PBEsol predicts that Ta2RuN3 [#189] has an enthalpy of formation of -0.9 eV/atom.
HSE06 gives a Cu_Ge center in zinc metagermanate ilmenite (1/8 substitution) (remark: doubtful: the run may have ended in a false, metastable or unconverged electronic or spin state) a calculated largest Eg near the Fermi energy of 1.863 eV and a calculated E_LUMO − E_HOMO of 0.000 eV.
r²SCAN predicts that a Ni_Zn center in RhZnSn [#216] (1/8 substitution) has a lattice parameter a of 6.058 Å, a ⟨d⟩ from the doped site to its 4 NNs of 2.589 Å and a volumetric strain based on volume per atom of -0.839 %.
WC predicts that Ta2W3Si10 [#12] has a density of states N(E) averaged over approximately EF ± 0.4 eV of 0.234 states/eV per atom.
PBEsol predicts that a (100) slab of CsPb2Cl5 [#71] (4.3 Å thick film) has an ionisation energy of 6.2 eV.
r²SCAN gives a Ge_Ir⁰ center in TiMnIrGe [#216] (32-atom supercell) an average outward relaxation of the first-neighbor shell around the defect of 0.014 Å and a max. displacement of host atoms of 0.053 Å.
r²SCAN gives Ca2Ru4B2Sn3Si [#107] a density of states N(E) averaged over approximately EF ± 0.4 eV of 0.307 states/eV per atom and a mixing enthalpy with respect to P4/mmm CaRu2BSi2 and P4/mmm CaRu2BSn2 of 6.368 meV/atom.
PBEsol predicts that the (11-20) surface of InAlSe2 [R3m] (5.6 Å film) has a γ_surf of 0.4 J m-2.
r²SCAN gives BiTeO4 [P1] a lattice parameter a of 5.611 Å, a unit-cell parameter b of 6.988 Å and a lattice constant c of 9.996 Å.
PET-OMat-S (machine-learned potential) gives a (100) slab of VMo5 [#65] (6.6 Å thick film) a γ_surf of 2.9 J m-2.
optPBE-vdW predicts that a (001) slab of ErTiGe [#129] (7.6 Å thick film) has a calculated VBM–CBM gap of 0.0 eV.
PBEsol predicts that an O_N center in Ca3WN3 [#176] (1/12 substitution) has a substitutional energy of -2.2 eV.
SevenNet-0 (machine-learned potential) predicts that CaAlSi [#109] (remark: without LO-TO splitting) has a top zone-centre optical mode of 318 1/cm.
sX-LDA predicts that a neutral Ta-on-W antisite (site 2 of 3) in TaW3S2Se6 [P3m1] (36-atom cell) has a density of states N(E) averaged over approximately EF ± 0.4 eV of 0.268 states/eV per atom.
HSE06 gives a (010) slab of magnesium ditelluride (MgTe2) [#58] (10.6 Å thick film) an ionisation energy of 5.2 eV.
HSE06 gives Li substituting for Pd (next to 4 Ag and 8 Pd) in HfPd6Ag [P4/mmm] (1 in 24) a substitutional energy of -0.8 eV.